DFT results

* cubic PdSrF6 (Fm-3m), (001) in-plane biaxial strain of +3%: r2SCAN+D3(BJ) lowest optical phonon at the zone centre (negative if imaginary) 13.50 cm⁻¹, mean electronic relative permittivity 2.121, long-wavelength refractive index (mean over directions) 1.456, birefringence (extraordinary less ordinary index) 0.004